DD-r²SCANH predicts that perovskite HoGaO₃ (remark: 4f levels left out) has a calculated band gap of 6.95 eV.